Calculated properties

| crystal | space group | functional | remark | result |
|---|---|---|---|---|
| La9CSb5O4 | P4/n | r2SCAN+rVV10 | - | G-modulus 32.1 GPa; tensile modulus 83.2 GPa; Poisson's coefficient ν 0.29; density 6.16 g/cm³; B 67.0 GPa; elastic anisotropy (universal index) 0.90 |
| monoclinic C10H4F2I2N2 | C2/c | r2SCAN+rVV10 | - | atomic volume 14 Å^3/atom |
| orthorhombic TiO(SeO4) | Pnma | HSE06 | - | calculated direct band gap 3.85 eV; calculated band gap including spin-orbit coupling 3.85 eV |
| orthorhombic Sc6PtCu5 | Cmmm | r²SCAN | - | formation energy -0.5 eV atom⁻¹ |
| LaCu4Si3 | P4/mmm | r²SCAN | - | calculated band gap E_g 0.0 eV |
| orthorhombic C3H10Cl2N2Pt | Pbcm | r2SCAN+rVV10 | - | mean net atomic charge of N from Bader analysis -1.06 e; mean net atomic charge of H from Bader analysis 0.20 e; mean net atomic charge of Pt from Bader analysis 0.64 e; mean net atomic charge of C from Bader analysis 0.21 e; mean net atomic charge of Cl from Bader analysis -0.58 e |
| monoclinic RbDy(CO3)2 | C2/c | HSE06 | 4f levels left out | calculated direct band gap 6.29 eV |
| trigonal PbCrPuO6 | P-31c | r2SCAN+U | - | formation energy -2.1 eV atom⁻¹ |